ZnCuRh4O8 (space group F-43m)
functional: MACE-MPA-0 (machine-learned potential)
bulk elastic modulus: 158 GPa

MoZr2TiSi8 (space group #38)
functional: PET-OMAD-S (machine-learned potential)
bulk elastic modulus: 141 GPa

Pb2SnI6 (space group P-3m1)
functional: LDA
bulk elastic modulus: 25 GPa

LiH2AlCO5 (space group Imma)
functional: MACE-MPA-0 (machine-learned potential)
bulk elastic modulus: 74 GPa

Fe4Ni (space group #166)
functional: MEAM (force field)
bulk elastic modulus: 175 GPa
measured: Fe0.8Ni0.2 (alloy, ε (hcp), P63/mmc): bulk modulus = 171.8 GPa (high-pressure phase, extrapolated to zero pressure, diamond-anvil XRD)

GeSnO3 (space group #221), in the GeTiO3 lattice
functional: PBEsol
bulk elastic modulus: 287 GPa

VWN2 (space group #164)
functional: MACE-MPA-0 (machine-learned potential)
bulk elastic modulus: 380 GPa

MgZn4O5 (space group I-4m2)
functional: MACE-MPA-0 (machine-learned potential)
bulk elastic modulus: 127 GPa

rock salt HgTe, rock-salt (B1) input geometry
functional: MACE-MPA-0 (machine-learned potential)
bulk elastic modulus: 45 GPa
measured: HgTe (zincblende, F-43m): bulk modulus = 42.3 GPa

W (space group Im-3m)
functional: PBEsol
bulk elastic modulus: 323 GPa
measured: bulk modulus = 312 GPa

NiAl (space group R-3m), started as CuPt type
functional: AM05
bulk elastic modulus: 159 GPa
measured: NiAl (Pm-3m): bulk modulus = 166 GPa

B1 HfN
functional: PW91
bulk elastic modulus: 273 GPa
measured: bulk modulus = 306 GPa (rock salt)

SnSi4C5 (space group #8)
functional: PET-OMAD-S (machine-learned potential)
bulk elastic modulus: 193 GPa

W3MoGeSi7 (space group Pm)
functional: PET-OMat-S (machine-learned potential)
bulk elastic modulus: 206 GPa

YIn4N5 (space group #71)
functional: MACE-MPA-0+D3(BJ) (machine-learned potential)
bulk elastic modulus: 171 GPa

Ni2PtPd (space group #123)
functional: MACE-MPA-0 (machine-learned potential)
bulk elastic modulus: 200 GPa

Al2PAs (space group #31)
functional: PET-OMat-S (machine-learned potential)
bulk elastic modulus: 75 GPa

LiCa2GaO4 (space group P4/mmm)
functional: MACE-MPA-0 (machine-learned potential)
bulk elastic modulus: 99 GPa

Hf2ZrCN2 (space group #107)
functional: MACE-MPA-0 (machine-learned potential)
bulk elastic modulus: 276 GPa

MnFePtNi9 (space group #38)
functional: SevenNet-0 (machine-learned potential)
bulk elastic modulus: 195 GPa

B2 ZrRu (space group Pm-3m)
functional: r2SCAN
bulk elastic modulus: 193 GPa

Co2CuAl (space group #187)
functional: MACE-MPA-0 (machine-learned potential)
bulk elastic modulus: 146 GPa

TaNbP2 (space group #187)
functional: PBE
bulk elastic modulus: 193 GPa

wurtzite SiGe (space group #186)
functional: PBE
bulk elastic modulus: 75 GPa